Calculated properties

compound & symmetry & system & method & remark & energy of formation [eV] \\
\hline
tetragonal Sr2Pt4Zn3Ga & P-4m2, tetragonal & neutral Pt vacancy (site 1 of 3), 30-atom cell, chemical potentials of the pure elements & vdW-DF-cx & doubtful: it includes the strain energy of another functional's geometry & 1.6 \\
tetragonal BaTa2O6 & P4/mmm, tetragonal & neutral O vacancy (6-fold site), 36-atom cell, chemical potentials of the pure elements & MACE-MPA-0 (machine-learned potential) & - & 5.0 \\
cubic Cu3AsS4 & P-43m, cubic & neutral Cu vacancy, 32-atom cell, chemical potentials of the pure elements & PET-OMat-S (machine-learned potential) & - & 0.7 \\
tetragonal Ge3Si7 & I-4m2, tetragonal & neutral Si vacancy (site 4 of 4), 50-atom host supercell, Si-rich regime & PET-OMat-S (machine-learned potential) & - & 2.5 \\
tetragonal Zr2FeNi9 & P4/mmm, tetragonal & neutral Ni vacancy (site 1 of 4), 48-atom cell, chemical potentials of the pure elements & r2SCAN+rVV10 & doubtful: it includes the strain energy of another functional's geometry & 2.1 \\
tetragonal MgScCo4B4 & P4/mmm, tetragonal & neutral B vacancy (site 1 of 2), 40-atom cell, chemical potentials of the pure elements & TM & doubtful: it includes the strain energy of another functional's geometry & 2.3 \\
triclinic Nb6WC2N5 & P1, triclinic & neutral Nb vacancy (site 5 of 6), 28-atom cell, chemical potentials of the pure elements & r2SCAN & - & 5.1 \\
tetragonal La2CoPdC & P4/mmm, tetragonal & neutral antisite Pd on the Co sublattice, 30-atom cell, chemical potentials of the pure elements & HSE06 & doubtful: it includes the strain energy of another functional's geometry & -1.1 \\
hexagonal YNi4Ga6 & P-6m2, hexagonal & neutral Ni vacancy (9-fold site), 33-atom cell, chemical potentials of the pure elements & BEEF-vdW & doubtful: it includes the strain energy of another functional's geometry & 0.6 \\
monoclinic Sr2CaAg2Al7 & C2/m, monoclinic & neutral interstitial Sr, 36-atom cell, chemical potentials of the pure elements & PBEsol+D3(BJ) & doubtful: it includes the strain energy of another functional's geometry & 1.7 \\
tetragonal Ca2Zn3GaGe4 & P-4m2, tetragonal & neutral Zn vacancy (5-fold site), 30-atom cell, chemical potentials of the pure elements & r2SCAN & - & 0.4 \\
tetragonal MoMnNi14 & P4/mmm, tetragonal & neutral antisite Mn on the Ni sublattice (site 5 of 5), 32-atom cell, chemical potentials of the pure elements & PBEsol & - & 0.0 \\
Mg3Zn4S2Se5 & R3m & neutral S interstitial, 42-atom cell, from the pure elements & PBEsol & - & 1.0 \\
triclinic HfNiZn11 & P-1, triclinic & neutral C at an interstitial site, 26-atom cell, chemical potentials of the pure elements & r2SCAN & - & 1.6 \\
MoCrC2 & P-3m1 & neutral C-on-Cr antisite (site 2 of 2), 32-atom cell, from the pure elements & MACE-MPA-0 (machine-learned potential) & - & 4.9 \\
monoclinic Pt2Cu3Al4 & P2/m, monoclinic & neutral Pt vacancy (site 2 of 2), 36-atom cell, chemical potentials of the pure elements & HSE06 & doubtful: it includes the strain energy of another functional's geometry & 2.3 \\
Cd2SnO4 & Pbam & neutral Al interstitial, 28-atom cell, from the pure elements & PBEsol & - & 0.6 \\
triclinic Sn5SiGe6 & P1, triclinic & neutral antisite Ge on the Sn sublattice (next to 1 Ge, 2 Si and 1 Sn), 24-atom cell, chemical potentials of the pure elements & HSE06 & doubtful: it includes the strain energy of another functional's geometry & 0.0 \\
monoclinic TaW5 & C2/m, monoclinic & neutral W vacancy (site 3 of 3), 36-atom host supercell, Ta-rich regime & PET-MAD-S 1.6 (machine-learned potential) & - & 3.1 \\
triclinic La2IrAgZn & P-1, triclinic & neutral antisite Ag on the Ir sublattice, 30-atom cell, chemical potentials of the pure elements & HSE06 & doubtful: it includes the strain energy of another functional's geometry & 1.4 \\
monoclinic ScBi3S6 & P21/m, monoclinic & neutral Sc vacancy, 40-atom cell, chemical potentials of the pure elements & PBEsol & - & 7.0 \\
trigonal Mg2HgZn5S8 & P3m1, trigonal & neutral S vacancy (site 2 of 8), 64-atom cell, chemical potentials of the pure elements & r2SCAN+D4 & - & 2.6 \\
AgTlSn2Cl6 & P1 & neutral Ag-on-Sn antisite (6-fold site), 30-atom cell, from the pure elements & r2SCAN & doubtful: it includes the strain energy of another functional's geometry & 1.7 \\
orthorhombic CdZn3Te4 & Pmm2, orthorhombic & neutral Te vacancy (next to 2 Cd and 2 Zn), 32-atom cell, chemical potentials of the pure elements & r2SCAN & - & 2.5 \\
monoclinic ZrTiTe4 & P2/m, monoclinic & neutral antisite Te on the Ti sublattice, 24-atom cell, chemical potentials of the pure elements & MACE-MPA-0 (machine-learned potential) & doubtful: it includes the strain energy of another functional's geometry & 2.6 \\
BeHg6Te7 & R3 & neutral Cu interstitial, 28-atom cell, from the pure elements & r2SCAN+SOC & doubtful: it includes the strain energy of another functional's geometry & 1.2 \\
MgLaSb2 & P4/nmm & neutral Mg vacancy, 32-atom cell, from the pure elements & r2SCAN & - & -0.5 \\
InGa5P4As2 & Pm & neutral Ga vacancy (site 1 of 5), 24-atom cell, from the pure elements & HSE06 & doubtful: it includes the strain energy of another functional's geometry & 4.8 \\
KP2BiS6 & P21 & neutral P vacancy (site 2 of 2), 40-atom cell, from the pure elements & PBEsol & - & 2.2 \\
triclinic V8GaC4 & P-1, triclinic & neutral vanadium vacancy (site 4 of 4), 26-atom cell, chemical potentials of the pure elements & HSE06 & doubtful: it includes the strain energy of another functional's geometry & 4.3 \\
trigonal RbGeO6I & P312, trigonal & neutral He at an interstitial site, 27-atom cell, chemical potentials of the pure elements & PBEsol+D3(BJ) & doubtful: it includes the strain energy of another functional's geometry & 0.1 \\
rhombohedral Zr3Ru4Ga & R-3m, rhombohedral & neutral antisite Ru on the Zr sublattice (8-fold site), 32-atom cell, chemical potentials of the pure elements & PET-MAD-S 1.6 (machine-learned potential) & - & 3.3 \\